{"formula": "cubic ordered VW0.5Mo0.5", "sg": "Fm-3m, #225", "xc": "HSE06", "lowest zone-center optical phonon frequency (negative if imaginary) [1/cm]": 197.5}
{"formula": "AgAl2AsSe2", "sg": "I-4m2", "xc": "r2SCAN+SOC", "volume [Å3/atom]": 24.1}
{"formula": "tetragonal MgLiRbSe2", "sg": "I-4m2, #119", "xc": "MACE-MPA-0+D3(BJ) (machine-learned potential)", "second-order elastic constant C44 [GPa]": 12.01, "Poisson's ratio (Hill)": 0.239, "polycrystalline longitudinal sound velocity [km/s]": 3.655, "vt (polycrystal) [km/s]": 2.141, "θD from elastic constants [K]": 240.0}
{"formula": "trigonal AcF2I", "sg": "P-3m1, #164", "case": "uniaxially strained by -0.8% along [1-100]", "xc": "r2SCAN+D3(BJ)", "lowest zone-center optical phonon frequency (negative if imaginary) [1/cm]": 34.30}
{"formula": "CaRh3Ga2", "sg": "P6/mmm", "case": "on the lattice of LaRh3Ga2", "xc": "r²SCAN", "computed energy gap [eV]": 0.00}
{"formula": "tetragonal Ir2CaSiGe", "sg": "I4mm, #107", "case": "ε_biax = +2% in the (100) plane", "xc": "r²SCAN", "remark": "without LO-TO splitting", "ω_max(Γ) [1/cm]": 384}
{"formula": "B2NP", "sg": "P3m1", "case": "+1% biaxial strain in the (10-10) plane", "xc": "N12", "lowest zone-center optical phonon frequency (negative if imaginary) [1/cm]": 285.3}
{"formula": "monoclinic AlAsO4", "sg": "P2/c, #13", "xc": "r²SCAN", "total (electronic + ionic) dielectric constant": 11.4}
{"formula": "tetragonal K2N3I", "sg": "P4/mbm, #127", "xc": "HSE06", "density [g/cm³]": 2.797, "average nearest-neighbor distance ⟨dNN⟩ [angstrom]": 2.205, "lattice parameter a [angstrom]": 6.127, "c-axis lattice parameter [angstrom]": 7.817, "mean distance between the potassium site and the 4 closest atoms [angstrom]": 3.004}
{"formula": "InAl3N3As", "sg": "R3m", "xc": "HSE12s+SOC", "volume [Å3/atom]": 14.1}
{"formula": "Ti2ZnN", "sg": "P63/mmc", "xc": "CHGNet 0.3.0 (machine-learned potential)", "remark": "without LO-TO splitting", "ω_max(Γ) [1/cm]": 355}
{"formula": "TaVMoRu", "sg": "P4mm", "case": "+1% biaxial strain in the (100) plane", "xc": "r2SCAN+SOC", "volume [Å3/atom]": 15.3}